indium monosulfide (P63/mmc), 2D slab, 3 monolayers; HSE; CBM depth below vacuum 4.4 eV
Sb3AsP3I3, 2D slab; GGA-PBE (remark: doubtful); CBM depth below vacuum 4.8 eV
rutile tin dioxide (P42/mnm), (100) face, 9.5 Å thin film; revPBE; CBM depth below vacuum 6.2 eV [expt.: SnO2 (P42/mnm): electron affinity 4.8 eV]
molybdenum diselenide, 2D slab; PW91; CBM depth below vacuum 4.0 eV
Zn5S3Te2 (C2), (100) face, 17.8 Å thin film; HSE06@PBE; CBM depth below vacuum 3.9 eV
NbScSi2 (Pmn21), (100) face, 3.7 Å thin film; LDA; CBM depth below vacuum 4.0 eV
β-germanium nitride, (0001) face, 7.8 Å thin film; GGA-PBE; CBM depth below vacuum 5.2 eV
Al5PAs4 (I-4m2), (100) face, 4.0 Å thin film; LDA; CBM depth below vacuum 3.7 eV
CuLaO2, (11-20)-oriented slab, ~8 Å thick; PBEsol+D3(BJ); CBM depth below vacuum 1.5 eV
Pb3HgSeTe3 (Amm2), (010) surface, 18.2 Å film; GGA-PBEsol; CBM depth below vacuum 4.2 eV
P-gold(I) bromide, 2D slab, 3 monolayers; LDA; CBM depth below vacuum 3.8 eV
Al3Ga2Sb5 (Imm2), (100) face, 6.5 Å thin film; SCAN; CBM depth below vacuum 4.8 eV
HgCd2STe2 (Imm2), (010) face, 6.7 Å thin film; GGA-PBEsol; CBM depth below vacuum 4.3 eV
Na3I2Br (P-6m2), (11-20) face, 6.5 Å thin film; GGA-PBEsol; CBM depth below vacuum 2.4 eV
boron nitride (P-6m2), 2D slab, 3 monolayers; r²SCAN; CBM depth below vacuum 1.0 eV [expt.: BN (cubic, F-43m): electron affinity -0.3 eV]
Sn4GeSeTe4 (R3m), (11-20) face, 6.5 Å thin film; WC; CBM depth below vacuum 4.1 eV
Ca4CTeI2 (C2/m), (010) face, 8.3 Å thin film; GGA-PBEsol; CBM depth below vacuum 1.6 eV
Ta2O5 (Cmmm), (010) surface, 12.9 Å film; LDA; CBM depth below vacuum 5.1 eV [expt.: Ta2O5 (phase not stated): electron affinity 3.2 eV]
LaSi2NbO8 (I-4m2), (100) face, 3.5 Å thin film; GGA-PBE; CBM depth below vacuum 5.4 eV
GaScN2 (P3m1), (11-20) face, 5.1 Å thin film; HSE; CBM depth below vacuum 2.5 eV
BiSbSe3 (R3m), 2D slab, 1 monolayer; r2SCAN+rVV10 (remark: doubtful); CBM depth below vacuum 4.9 eV
AlGa2As3 (Imm2), (010) face, 12.1 Å thin film; GGA-PBE; CBM depth below vacuum 4.2 eV
gallium antimonide, (110) face, 4.3 Å thin film; WC; CBM depth below vacuum 3.9 eV [expt.: electron affinity 4.06 eV (single crystal, (110) face, photoelectric threshold minus gap)]
niningerite (magnesium sulfide), (001) face, 15.7 Å thin film; r2SCAN+rVV10; CBM depth below vacuum 2.4 eV
orthorhombic barium iodide (Pnma), (010) face, 8.2 Å thin film; optB88-vdW; CBM depth below vacuum 3.0 eV
HfSiO4 (Cmmm), (010) surface, 13.0 Å film; HSE06@PBE; CBM depth below vacuum 5.0 eV
zinc-blende boron phosphide, (110) face, 16.0 Å thin film; r²SCAN; CBM depth below vacuum 5.1 eV
zinc-blende aluminum nitride, (110) face, 9.3 Å thin film; PBE+D3; CBM depth below vacuum 3.1 eV [expt.: AlN (wurtzite, P63mc): electron affinity 1.9 eV (298 K)]
SnGe4Si (Imm2), (010) surface, 6.2 Å film, hydrogen-capped; GGA-PBEsol; CBM depth below vacuum 3.5 eV
antimony triselenide (Pnma), 2D slab, 2 monolayers; PBE+D3(BJ); CBM depth below vacuum 4.2 eV [expt.: Sb2Se3 (Pnma): electron affinity 4.15 eV]
Si3Ge2Sn (Imm2), (100) surface, 6.0 Å film, hydrogen-capped; GGA-PBEsol; CBM depth below vacuum 3.5 eV
chalcopyrite copper indium diselenide, (110) face, 8.3 Å thin film; GGA-PBE; CBM depth below vacuum 4.4 eV [expt.: CuInSe2 (I-42d): electron affinity 4.58 eV]